Simulation summary

rev-vdW-DF2 predicts that atomic Cl adsorbed on Co/Si-terminated CoSi(100) precovered with 1.9 (EtCp) per nm² (surface cell area 1.56 nm²) has a d(Cl_ads–Co_surf), shortest of 2.23 Å.